With r2SCAN meta-GGA, we obtain for Ca5Zn2 [C2/c] a maximum ρλ over the transport axes of 29.1 ×10⁻¹⁶ Ω m² and a spin polarisation of the current of -11 %.
Calculations on potassium calcium bromide [Cmcm] with r2SCAN+rVV10 yield a heat of formation of -2.21 eV/atom.
Calculations on Sr4IrPd [C2/c] with r2SCAN meta-GGA yield a Drude plasma frequency of 2.38 eV, a v_F,rms of 3.75 ×10⁵ m/s, a ρ_0 × λ of 34.6 ×10⁻¹⁶ Ω m², a ħω_p,min of 1.77 eV, a maximum plasma frequency of 3.28 eV and a resistivity scaling figure of merit ρλ for the best axis of 20.1 ×10⁻¹⁶ Ω m².
With r2SCAN meta-GGA, we obtain for LaPd2Al2 [I4/mmm] a PDOS(E_F) of lanthanum 5d orbitals per eV per atom of La of 0.96, a PDOS(E_F) of lanthanum 4f orbitals per eV per atom of La of 0.13, a PDOS(E_F) of palladium 4d orbitals per eV per atom of Pd of 0.24 and a PDOS(E_F) of aluminum 3p orbitals per eV per atom of Al of 0.72.
Calculations on K3PaNb2O9 [P-3m1] with HSE06 hybrid DFT yield a calculated E_g^dir of 3.84 eV, a calculated band gap including spin-orbit coupling of 3.61 eV and a calculated SOC-corrected minimum direct gap of 3.69 eV.
Calculations on ordered Ni3As0.5P0.5 [Amm2] with r2SCAN meta-GGA yield an absorption cross section per unit volume of a small sphere in water from 400 to 700 nm of 18 μm²/μm³ and an absorption cross section per unit volume of a small sphere in water from 700 to 1350 nm of 6.1 μm²/μm³.
With r2SCAN meta-GGA, we obtain for Sc6RuAs2 [P-62m] an average net Bader charge per Sc atom of 1.34 e, an average net Bader charge per Ru atom of -3.69 e and an average net Bader charge per As atom of -2.17 e.
Calculations on AgCu2TeSe [P21/m] with r2SCAN meta-GGA yield a ⟨V_Bader⟩(Ag) of 18.8 Å³, a ⟨V_Bader⟩(Cu) of 12.7 Å³, a ⟨V_Bader⟩(Te) of 31.2 Å³ and a ⟨V_Bader⟩(Se) of 29.2 Å³.